Relaxed structures from a DFT study of these cases:
- N on O's site with added H near the interface of amorphous Al2O3 on amorphous InGa3Zn2O8
- N on O's site near the interface of amorphous Al2O3 on amorphous InGa3Zn2O8

They can include metastable forms and reference structures, such as a clean host or a free molecule. Learned potentials proposed many of the starting structures, and made any amorphous part.

A periodic cell (Al52Ga30HIn10NO157Zn20, charge +3, net moment 1 μB), relaxed in r2SCAN:
271
Lattice="11 0 0 0 11 0 0 0 25.3497" pbc="T T T"
Ga 8.355 3.873 0.24
O 7.877 9.353 0.218
O 0.341 9.89 0.291
In 2.579 3.856 0.394
Zn 7.493 0.289 0.596
O 5.617 7.133 0.636
Zn 3.68 0.612 0.686
Ga 9.62 9.088 0.897
Ga 5.574 5.196 0.969
Ga 3.477 7.292 1.048
O 8.975 5.443 1.057
O 5.877 3.17 1.183
O 3.716 5.414 1.18
In 0.006 6.175 1.202
O 1.55 7.694 1.225
O 9.05 2.762 1.548
Zn 10.989 2.872 1.633
O 0.449 0.999 1.746
O 3.073 2.252 1.66
O 3.36 10.04 1.743
Zn 1.507 9.649 1.9
O 6.281 0.328 2.142
O 9.022 10.528 2.11
O 0.783 4.477 2.293
O 9.871 7.769 2.287
Ga 6.016 2.063 2.607
Zn 8.309 6.36 2.653
O 6.018 5.471 2.823
O 3.989 7.75 2.834
Ga 10.342 0.363 3.079
O 7.281 7.924 3.119
Zn 8.747 3.53 3.233
Ga 2.808 1.965 3.43
In 7.318 9.958 3.368
Ga 5.658 7.224 3.463
Ga 3.909 9.812 3.472
O 0.403 9.814 3.571
O 7.254 2.409 3.946
O 4.636 2.517 3.869
Zn 4.732 4.551 3.888
O 0.953 6.738 3.925
Ga 10.695 8.072 3.915
Ga 1.233 4.829 4.033
O 2.914 0.308 4.136
O 8.8 5.164 4.149
O 9.954 1.782 4.234
Zn 2.805 7.119 4.377
O 5.492 9.698 4.392
O 1.699 2.914 4.522
O 3.072 5.18 4.651
O 8.555 10.614 4.955
O 3.053 8.874 5.09
Zn 1.646 10.249 5.079
Ga 8.259 1.443 5.191
O 5.254 7.13 5.304
Ga 5.45 2.406 5.569
O 5.889 4.23 5.643
O 10.018 8.025 5.599
Zn 10.775 2.813 5.704
O 0.447 4.678 5.766
In 7.847 4.901 5.966
Ga 4.774 8.837 6.007
O 6.647 1.183 6.253
O 8.757 2.86 6.415
In 2.389 3.907 6.462
Zn 10.689 6.32 6.489
Zn 4.856 5.75 6.574
In 8.9 9.42 6.644
O 3.974 2.442 6.717
O 0.61 10.369 6.651
O 4.535 10.441 7.018
O 6.884 9.031 7.152
O 0.963 2.418 7.332
O 9.003 5.886 7.302
Zn 1.737 0.644 7.492
O 1.159 7.117 7.472
Ga 6.316 10.787 7.577
O 3.458 5.123 7.732
Ga 0.748 8.838 7.718
O 6.295 5.779 7.921
O 4.206 8 7.882
O 8.474 0.142 8.097
In 7.94 2.25 8.29
Ga 4.351 1.992 8.44
Zn 2.735 6.736 8.539
O 9.996 8.966 8.463
Ga 3.827 9.762 8.654
O 6.037 1.313 8.752
In 6.122 7.753 8.824
O 3.086 0.761 8.896
O 2.005 9.448 8.892
Ga 0.317 2.641 9.066
Zn 8.745 5.248 9.054
O 9.633 3.285 9.206
Ga 5.596 4.763 9.32
O 5.536 9.804 9.53
O 7.258 3.913 9.608
O 0.07 0.857 9.678
O 4.418 3.317 9.746
Ga 9.429 10.949 9.746
O 1.5 3.873 9.773
Ga 9.473 7.942 9.907
O 10.143 6.266 10.117
O 7.732 7.373 10.1
O 5.011 6.284 10.206
Zn 1.713 10.963 10.224
Zn 6.213 0.372 10.54
O 8.148 1.093 10.585
O 2.225 6.783 10.704
Ga 2.901 3.222 10.805
O 9.753 9.505 10.995
In 0.661 5.329 11.108
In 8.755 3.056 11.176
O 2.832 9.815 11.296
O 2.228 1.655 11.495
Ga 3.956 6.136 11.678
O 10.778 3.373 11.913
Zn 7.565 6.51 11.864
Ga 2.135 8.281 11.883
O 5.178 0.905 12.123
O 3.122 4.506 12.121
O 8.413 4.82 12.218
Zn 3.405 0.228 12.463
O 5.763 5.545 12.597
Ga 0.809 1.571 12.776
Ga 9.828 9.128 12.822
O 3.555 7.508 12.882
O 0.538 8.253 12.943
O 8.228 8.085 12.969
O 10.013 1.145 13.179
O 0.43 5.61 13.223
H 8.592 1.837 13.295
O 7.705 2.344 13.294
N 5.903 4.391 13.315
O 1.722 0.065 13.513
Ga 6.232 1.161 13.551
Al 10.939 3.983 13.61
Zn 4.007 4.03 13.79
Al 7.876 4.245 13.795
O 1.219 2.845 14.039
Al 0.564 7.005 14.264
Ga 7.189 8.759 14.319
O 6.725 10.53 14.292
O 9.687 9.866 14.502
O 9.498 3.916 14.594
Al 3.729 7.546 14.675
O 7.545 5.702 14.813
Ga 9.843 0.713 14.959
O 4.165 5.787 15.041
O 5.74 7.718 15.017
O 3.347 9.312 15.095
O 2.046 6.852 15.153
Al 2.017 10.546 15.151
O 5.583 1.6 15.261
O 10.247 7.318 15.401
O 3.266 3.494 15.54
Al 5.868 5.833 15.55
Al 1.528 2.566 15.848
Al 2.51 5.229 15.872
Al 8.669 6.596 15.886
O 2.413 1.02 16.02
O 8.084 8.357 16.028
Al 6.563 0.261 16.064
O 8.378 0.435 16.085
O 10.716 1.919 16.103
O 0.847 4.343 16.058
Al 9.995 9.004 16.09
O 0.677 9.769 16.054
Al 4.733 2.796 16.319
Al 9.993 3.715 16.388
O 5.853 4.182 16.444
Al 4.047 9.422 16.735
O 5.716 9.861 16.663
O 8.277 3.046 16.821
Al 6.312 8.174 16.938
O 9.11 5.285 16.955
O 6.789 6.396 17.117
O 4.286 7.738 17.159
Al 7.41 4.505 17.312
Al 8.326 1.486 17.508
O 2.718 5.394 17.602
O 2.925 10.255 17.666
O 6.67 1.048 17.779
O 4.31 2.01 17.843
O 1.671 2.611 17.818
Al 1.199 9.67 17.791
Al 2.705 1.062 18.042
O 10.234 9.154 18.053
O 10.418 3.536 18.224
Al 3.004 7.037 18.21
O 1.506 7.993 18.199
Al 1.323 4.391 18.315
O 0.9 0.249 18.527
Al 0.047 1.891 18.577
O 0.259 5.779 18.584
O 6.887 8.46 18.572
O 9.467 0.966 18.66
Al 9.605 5.098 18.94
O 7.616 4.832 19.045
Al 7.372 6.788 19.026
Al 10.877 7.451 18.997
Al 5.564 1.648 19.05
O 9.114 6.909 19.076
Al 9.598 10.336 19.37
O 4.68 9.245 19.678
O 3.546 6.758 19.834
Al 6.408 9.712 19.786
O 3.032 0.816 19.862
O 6.24 2.879 20.139
O 1.986 4.242 20.057
O 6.054 6.4 20.152
O 8.109 10.107 20.213
O 5.885 0.44 20.298
O 0.531 1.922 20.28
Al 1.204 0.197 20.436
Al 6.262 4.653 20.566
O 2.079 9.574 20.551
O 9.888 4.748 20.657
O 0.262 7.445 20.723
Al 4.921 7.731 20.695
Al 3.696 10.345 20.654
O 10.599 10.357 20.77
Al 3.043 5.433 20.851
Al 1.439 3.008 21.236
O 4.495 4.527 21.344
O 6.411 8.704 21.372
Al 6.769 1.663 21.519
Al 0.161 5.779 21.562
Al 1.797 8.094 21.577
O 8.433 2.345 21.945
O 3.674 8.215 21.937
Al 7.808 9.619 21.915
O 7.331 4.859 22.033
O 1.917 6.21 21.962
Al 9.005 4.193 22.094
O 1.195 0.379 22.253
O 2.793 2.475 22.295
O 0.503 3.961 22.363
O 4.052 10.925 22.396
Al 4.275 3.355 22.65
Al 10.803 10.204 22.572
O 7.083 0.101 22.666
O 9.253 9.066 22.746
O 5.753 2.412 22.799
O 9.904 5.942 22.846
Al 2.644 0.827 23.029
O 0.936 8.811 23.064
O 5.139 6.398 23.253
Al 6.699 5.757 23.426
Al 9.383 7.452 23.546
Al 4.295 7.869 23.521
Al 5.476 10.777 23.468
Al 8.877 1.75 23.566
O 10.153 0.546 23.894
O 9.397 3.572 23.93
O 7.688 7.128 23.983
Al 0.167 3.977 24.053
O 5.513 9.105 24.066
O 4.19 3.48 24.412
O 2.255 0.521 24.689
Al 5.816 2.563 24.726
O 2.997 7.976 24.684
O 7.624 1.914 24.824
O 6.738 4.577 24.799
Al 1.177 8.379 24.802
O 5.241 0.819 24.878
O 1.033 5.174 24.976
O 10.381 7.699 24.992
Al 6.681 8.176 25.039
O 0.687 2.606 25.062
Al 0.555 0.74 25.228

A periodic cell (Al52Ga30HIn10NO157Zn20, charge +3, net moment 1 μB), relaxed in r2SCAN:
271
Lattice="11 0 0 0 11 0 0 0 25.3497" pbc="T T T"
O 7.875 9.366 0.21
Ga 8.347 3.926 0.284
O 0.31 9.907 0.304
In 2.559 3.871 0.399
Zn 7.522 0.299 0.635
O 5.6 7.15 0.626
Zn 3.651 0.645 0.679
Ga 5.554 5.208 0.948
Ga 9.598 9.097 0.924
Ga 3.448 7.307 1.018
O 8.96 5.49 1.118
O 5.858 3.184 1.182
O 3.696 5.433 1.175
In 0 6.197 1.245
O 1.532 7.721 1.22
O 9.009 2.827 1.615
O 3.041 2.273 1.662
Zn 10.955 2.887 1.682
O 3.303 10.094 1.745
O 0.403 1.011 1.768
Zn 1.458 9.677 1.924
O 6.257 0.351 2.14
O 8.988 10.559 2.12
O 0.773 4.486 2.331
O 9.864 7.795 2.326
Ga 6.02 2.087 2.612
Zn 8.309 6.399 2.742
O 6.008 5.496 2.792
O 3.96 7.796 2.779
Ga 10.295 0.393 3.12
O 7.252 7.989 3.071
Zn 8.693 3.634 3.296
Ga 2.796 2.003 3.436
Ga 5.635 7.263 3.361
In 7.279 10.01 3.409
Ga 3.866 9.882 3.461
O 0.359 9.836 3.603
O 4.624 2.543 3.861
Zn 4.736 4.574 3.87
O 0.935 6.735 3.905
O 7.245 2.439 3.955
Ga 10.685 8.08 3.965
Ga 1.244 4.835 4.075
O 2.86 0.352 4.151
O 9.964 1.839 4.271
O 8.719 5.23 4.285
Zn 2.787 7.146 4.286
O 5.433 9.789 4.406
O 1.729 2.958 4.557
O 3.096 5.223 4.705
O 8.57 10.673 4.945
O 2.967 8.906 5.029
Zn 1.594 10.311 5.107
Ga 8.269 1.512 5.221
O 5.202 7.219 5.189
Ga 5.437 2.456 5.565
O 5.855 4.267 5.624
O 10.02 8.01 5.657
Zn 10.684 2.904 5.788
O 0.489 4.703 5.825
Ga 4.642 8.855 5.96
O 6.622 1.207 6.201
In 7.77 4.984 6.156
Zn 4.774 5.847 6.408
O 8.734 2.881 6.493
In 2.408 3.87 6.502
Zn 10.662 6.298 6.583
In 8.997 9.537 6.66
O 0.553 10.3 6.688
O 3.995 2.439 6.758
O 4.489 10.437 7.003
O 6.979 9.134 7.209
O 0.896 2.442 7.383
Ga 6.266 10.821 7.411
O 9.074 5.778 7.491
Zn 1.554 0.624 7.608
O 1.19 7.031 7.557
O 6.26 5.985 7.701
O 3.61 5.071 7.777
O 4.154 8.012 7.774
Ga 0.752 8.755 7.756
O 8.66 0.239 8.066
In 7.921 2.227 8.426
Ga 4.354 1.907 8.473
O 9.998 8.931 8.479
Zn 2.804 6.711 8.606
Ga 3.789 9.745 8.649
O 6.021 1.162 8.751
In 6.103 7.811 8.77
O 3.037 0.712 8.875
Ga 5.353 4.807 8.946
O 1.978 9.397 8.935
Ga 0.222 2.663 9.108
O 7.006 3.951 9.166
Zn 8.643 5.098 9.226
O 9.543 3.212 9.527
O 5.386 9.669 9.646
O 0.112 0.849 9.692
O 4.359 3.272 9.745
Ga 9.472 10.911 9.739
O 1.452 3.9 9.763
Ga 9.368 7.945 9.89
O 4.857 6.272 10.021
O 7.63 7.43 10.141
O 9.97 6.275 10.243
Zn 1.734 10.927 10.271
Zn 6.218 0.213 10.54
O 8.135 0.958 10.616
Ga 2.842 3.178 10.734
O 2.201 6.706 10.743
O 9.773 9.47 10.987
In 0.512 5.328 11.078
O 2.845 9.77 11.314
O 2.321 1.611 11.478
Ga 4.062 6.188 11.637
In 9.063 2.6 11.655
Zn 7.683 6.389 11.806
Ga 2.143 8.235 11.87
O 5.261 0.859 12.131
O 10.979 3.476 12.053
O 8.405 4.633 12.108
O 3.15 4.49 12.196
Zn 3.544 0.125 12.48
O 5.78 5.522 12.468
H 2.324 4.822 12.646
Ga 0.998 1.506 12.803
Ga 9.853 9.103 12.805
O 10.192 1.1 12.915
O 3.582 7.48 12.889
O 0.562 8.228 12.934
O 8.286 8.009 12.977
N 5.928 4.39 13.212
O 0.84 5.59 13.24
O 1.874 0.013 13.528
Ga 6.339 1.202 13.536
O 7.788 2.324 13.505
Al 7.91 4.176 13.747
Al 0.198 4.03 13.806
Zn 4.177 3.931 13.901
O 1.451 2.779 14.014
Al 0.686 7.029 14.274
Ga 7.205 8.745 14.264
O 6.697 10.494 14.272
O 9.7 9.957 14.43
O 9.594 4.056 14.529
Ga 9.642 0.884 14.694
Al 3.794 7.554 14.7
O 7.544 5.65 14.784
O 4.202 5.759 15.012
O 5.771 7.703 15.014
O 3.423 9.313 15.118
O 2.122 6.898 15.233
Al 2.073 10.517 15.178
O 5.549 1.57 15.25
O 10.292 7.344 15.307
O 3.318 3.483 15.593
Al 5.894 5.827 15.56
Al 1.56 2.533 15.829
O 0.86 4.357 15.798
Al 8.74 6.575 15.767
O 10.682 1.966 15.897
Al 2.557 5.224 15.864
Al 6.544 0.246 16.025
O 8.354 0.465 15.998
O 8.127 8.334 15.977
Al 10.017 9.056 16.01
O 0.725 9.71 16.026
O 2.419 0.995 16.065
Al 9.997 3.736 16.321
Al 4.777 2.76 16.359
O 5.872 4.168 16.449
O 5.746 9.845 16.693
O 8.305 3.075 16.753
Al 4.077 9.391 16.781
O 9.144 5.321 16.919
Al 6.393 8.172 16.909
O 6.789 6.387 17.113
O 4.279 7.694 17.148
Al 7.444 4.528 17.278
Al 8.342 1.503 17.422
O 2.682 5.361 17.602
O 6.687 1.086 17.741
O 2.929 10.228 17.68
O 1.653 2.634 17.776
Al 1.189 9.658 17.775
O 4.31 1.997 17.877
Al 2.701 1.046 18.036
O 10.239 9.172 18.025
O 10.438 3.545 18.162
Al 2.989 7.017 18.2
O 1.499 7.985 18.213
Al 1.349 4.377 18.408
O 0.903 0.262 18.498
O 9.468 0.975 18.596
Al 0.041 1.898 18.574
O 0.277 5.766 18.605
O 6.914 8.451 18.561
Al 9.612 5.098 18.932
Al 5.604 1.653 19.041
O 7.65 4.823 19.018
Al 7.386 6.775 19.011
Al 10.88 7.451 18.997
O 9.128 6.904 19.081
Al 9.591 10.348 19.338
O 4.678 9.236 19.659
O 3.546 6.733 19.823
Al 6.409 9.705 19.766
O 2.999 0.815 19.864
O 6.263 2.878 20.147
O 2.002 4.221 20.104
O 6.061 6.387 20.132
O 8.104 10.131 20.195
O 5.869 0.433 20.281
O 0.523 1.94 20.264
Al 1.206 0.201 20.42
Al 6.265 4.65 20.574
O 2.078 9.578 20.557
Al 3.698 10.35 20.64
O 9.899 4.737 20.651
O 0.26 7.451 20.727
Al 4.922 7.722 20.675
O 10.593 10.375 20.744
Al 3.051 5.436 20.88
Al 1.419 2.99 21.278
O 6.416 8.697 21.347
O 4.503 4.525 21.355
Al 6.772 1.665 21.532
Al 0.151 5.791 21.565
Al 1.79 8.103 21.582
O 3.675 8.198 21.921
Al 7.8 9.629 21.898
O 8.435 2.355 21.969
O 7.337 4.869 22.033
O 1.906 6.209 21.972
Al 9.012 4.204 22.103
O 1.177 0.408 22.235
O 2.789 2.478 22.319
O 0.471 3.95 22.39
O 4.037 10.92 22.39
O 7.059 0.102 22.648
Al 10.789 10.227 22.559
Al 4.275 3.357 22.665
O 9.246 9.083 22.732
O 5.754 2.418 22.807
O 9.89 5.959 22.838
Al 2.63 0.82 23.031
O 0.922 8.835 23.063
O 5.135 6.397 23.254
Al 6.701 5.768 23.425
Al 9.376 7.472 23.548
Al 4.29 7.871 23.513
Al 5.461 10.784 23.468
Al 8.873 1.778 23.598
O 10.146 0.567 23.897
O 9.374 3.601 23.967
O 7.681 7.144 23.979
Al 0.146 3.99 24.085
O 5.506 9.11 24.055
O 4.189 3.5 24.424
O 2.22 0.53 24.687
Al 5.81 2.56 24.739
O 2.976 7.988 24.662
O 7.614 1.907 24.847
O 6.742 4.6 24.808
Al 1.151 8.402 24.806
O 5.204 0.831 24.867
O 1.01 5.192 25
O 10.365 7.711 25.001
Al 6.676 8.191 25.039
O 0.658 2.622 25.096
Al 0.527 0.756 25.249

A periodic cell (Al52Ga30HIn10NO157Zn20, charge +4, net moment 2 μB), relaxed in r2SCAN:
271
Lattice="11 0 0 0 11 0 0 0 25.3497" pbc="T T T"
O 7.86 9.406 0.209
Ga 8.289 3.943 0.257
O 0.297 9.925 0.303
In 2.54 3.874 0.373
O 5.505 7.126 0.422
Zn 7.495 0.341 0.623
Zn 3.661 0.669 0.686
Ga 5.53 5.234 0.917
Ga 9.582 9.127 0.923
Ga 3.41 7.294 1.009
O 8.889 5.52 1.088
O 5.904 3.251 1.166
O 3.669 5.425 1.19
O 1.507 7.729 1.227
In 10.949 6.21 1.25
O 8.978 2.877 1.621
O 3.051 2.306 1.658
Zn 10.921 2.912 1.682
O 0.399 1.041 1.767
O 3.292 10.128 1.758
Zn 1.453 9.685 1.913
O 6.244 0.4 2.141
O 8.979 10.591 2.113
O 9.831 7.816 2.33
O 0.701 4.517 2.362
Ga 6.024 2.14 2.595
Zn 8.256 6.435 2.715
O 5.991 5.559 2.755
O 3.952 7.807 2.754
O 7.189 8.043 2.949
Ga 10.291 0.416 3.108
Zn 8.66 3.715 3.281
Ga 2.792 2.035 3.428
Ga 5.613 7.304 3.386
In 7.265 10.044 3.386
Ga 3.861 9.93 3.468
O 0.347 9.854 3.593
O 4.621 2.591 3.833
Zn 4.713 4.621 3.827
O 0.907 6.763 3.939
O 7.232 2.489 3.959
Ga 10.66 8.106 3.959
Ga 1.228 4.861 4.085
O 2.864 0.394 4.172
O 9.968 1.847 4.271
O 8.686 5.3 4.287
Zn 2.762 7.178 4.251
O 5.428 9.804 4.406
O 1.729 2.985 4.561
O 3.087 5.261 4.695
O 8.536 10.699 4.933
O 2.961 8.93 5.017
Zn 1.579 10.333 5.083
Ga 8.274 1.547 5.197
O 5.219 7.246 5.206
Ga 5.452 2.506 5.528
O 5.851 4.315 5.595
O 9.994 8.042 5.656
Zn 10.697 2.906 5.779
O 0.484 4.714 5.838
Ga 4.626 8.873 5.958
O 6.63 1.262 6.207
In 7.762 5.027 6.168
Zn 4.759 5.849 6.396
O 8.738 2.925 6.473
In 2.405 3.874 6.505
Zn 10.641 6.317 6.544
In 8.979 9.564 6.64
O 4.01 2.452 6.73
O 0.543 10.35 6.673
O 4.486 10.454 7.01
O 6.972 9.15 7.206
O 0.886 2.432 7.39
Ga 6.271 10.841 7.366
O 9.079 5.813 7.516
Zn 1.634 0.642 7.556
O 1.121 7.086 7.55
O 6.247 5.989 7.698
Ga 0.735 8.818 7.737
O 3.578 5.104 7.772
O 4.149 8.029 7.766
O 8.69 0.26 8.022
Ga 4.397 1.896 8.431
In 7.92 2.225 8.366
Zn 2.764 6.757 8.49
O 9.983 8.976 8.524
Ga 3.793 9.754 8.662
O 6.054 1.129 8.756
In 6.11 7.815 8.759
O 3.059 0.739 8.876
O 1.973 9.449 8.903
Ga 5.381 4.813 8.961
Ga 0.211 2.622 9.118
O 7.042 3.951 9.152
Zn 8.711 5.043 9.219
O 9.51 3.123 9.578
O 4.397 3.269 9.669
O 5.361 9.625 9.682
Ga 9.505 10.767 9.661
O 0.069 0.838 9.777
O 1.442 3.834 9.787
Ga 9.47 7.849 9.913
O 4.948 6.266 10.077
O 7.683 7.466 10.101
Zn 1.731 10.962 10.26
O 10.016 6.166 10.351
Zn 6.24 0.142 10.541
O 8.171 0.718 10.666
Ga 2.913 3.172 10.717
O 2.17 6.825 10.679
O 9.871 9.376 11.011
In 0.708 5.303 11.15
O 2.826 9.798 11.307
O 2.337 1.616 11.493
Ga 3.85 6.191 11.511
In 9.161 2.282 11.645
Zn 7.509 6.689 11.839
Ga 2.1 8.301 11.919
O 3.123 4.515 12.011
H 9.234 5.03 11.968
O 5.285 0.868 12.11
O 10.777 3.562 12.106
O 8.303 4.922 12.209
Zn 3.593 0.108 12.467
O 5.709 5.587 12.563
Ga 9.856 9.119 12.835
Ga 1.104 1.463 12.878
O 3.544 7.47 12.853
O 10.296 1.05 13.027
O 8.225 8.103 13.016
O 0.575 8.295 13.025
N 5.722 4.456 13.114
O 7.717 2.463 13.306
O 0.636 5.674 13.277
Ga 6.33 1.251 13.527
O 1.971 0.005 13.596
Zn 3.598 3.996 13.778
Al 0.224 4.065 13.831
Al 8.044 4.164 13.839
O 1.536 2.849 13.988
Al 0.634 7.059 14.341
Ga 7.171 8.805 14.343
O 6.715 10.563 14.282
O 9.718 9.921 14.491
O 9.634 3.997 14.571
Al 3.775 7.538 14.646
Ga 9.791 0.79 14.828
O 7.507 5.581 14.8
O 4.169 5.756 15.009
O 5.752 7.687 15.004
O 3.44 9.274 15.143
O 5.591 1.634 15.241
O 2.105 6.912 15.25
Al 2.117 10.506 15.259
O 10.241 7.333 15.391
O 3.304 3.516 15.641
Al 5.856 5.817 15.585
O 0.876 4.368 15.824
O 10.767 1.968 15.928
Al 1.605 2.566 15.885
Al 2.552 5.283 15.943
Al 8.648 6.592 15.87
Al 6.559 0.285 16.036
O 8.386 0.488 16.017
O 8.096 8.375 16.011
O 2.448 1.02 16.093
Al 10.029 9.03 16.082
O 0.733 9.72 16.075
Al 4.777 2.787 16.363
Al 10.021 3.733 16.37
O 5.851 4.2 16.511
O 8.3 3.06 16.721
O 5.764 9.858 16.678
Al 4.107 9.366 16.795
O 9.152 5.292 16.926
Al 6.374 8.18 16.971
O 6.874 6.405 17.08
O 4.382 7.695 17.247
Al 7.454 4.506 17.294
Al 8.348 1.512 17.457
O 6.687 1.105 17.734
O 2.747 5.396 17.675
O 2.945 10.213 17.663
O 1.675 2.664 17.828
Al 1.218 9.638 17.838
O 4.316 1.993 17.881
Al 2.727 1.029 18.083
O 10.275 9.151 18.068
O 10.39 3.502 18.188
O 1.547 7.95 18.228
Al 3.084 7.045 18.32
O 0.934 0.277 18.505
Al 1.432 4.391 18.474
O 9.484 0.952 18.605
Al 0.053 1.895 18.603
O 0.294 5.721 18.602
O 6.949 8.457 18.594
O 7.663 4.814 19.026
Al 9.627 5.067 18.954
Al 7.421 6.784 19.039
Al 10.917 7.411 19.002
Al 5.6 1.633 19.055
O 9.162 6.882 19.066
Al 9.598 10.332 19.366
O 4.707 9.183 19.747
Al 6.413 9.681 19.823
O 3.041 0.729 19.901
O 3.574 6.754 19.963
O 6.249 2.887 20.137
O 6.089 6.387 20.127
O 2.023 4.247 20.172
O 8.127 10.093 20.221
O 5.972 0.443 20.288
O 0.55 1.946 20.289
Al 1.219 0.203 20.432
O 1.984 9.532 20.48
Al 6.271 4.649 20.554
O 9.91 4.734 20.68
O 0.259 7.409 20.736
Al 3.639 10.189 20.742
O 10.585 10.417 20.774
Al 4.998 7.663 20.904
Al 3.066 5.446 20.978
Al 1.416 3.002 21.314
O 4.519 4.509 21.388
O 6.457 8.719 21.426
Al 6.795 1.673 21.505
Al 0.162 5.781 21.611
Al 1.749 8.11 21.595
O 3.606 8.438 21.949
Al 7.836 9.663 21.933
O 8.436 2.387 21.954
O 7.319 4.894 22.021
O 1.921 6.249 22.047
Al 8.984 4.23 22.116
O 1.213 0.371 22.247
O 2.777 2.474 22.337
O 0.503 3.99 22.422
O 4.065 10.974 22.415
Al 4.281 3.31 22.647
Al 10.79 10.244 22.577
O 7.124 0.146 22.689
O 5.758 2.383 22.802
O 5.17 6.671 22.828
O 9.265 9.102 22.767
O 9.877 5.969 22.861
Al 2.642 0.825 23.051
O 0.896 8.836 23.073
Al 6.634 5.861 23.341
Al 4.263 8.019 23.519
Al 5.494 10.88 23.476
Al 8.854 1.786 23.578
Al 9.358 7.484 23.559
O 10.151 0.6 23.893
O 9.357 3.621 23.959
O 7.644 7.189 23.957
Al 0.117 4.021 24.103
O 5.49 9.209 24.091
O 4.19 3.542 24.398
O 2.22 0.558 24.707
Al 5.815 2.619 24.725
O 6.665 4.66 24.721
O 2.948 7.985 24.66
O 7.615 1.97 24.849
Al 1.121 8.404 24.81
O 5.224 0.892 24.901
O 0.984 5.218 25.024
O 10.336 7.725 25.019
Al 6.662 8.246 25.025
O 0.65 2.651 25.102
Al 0.523 0.781 25.252
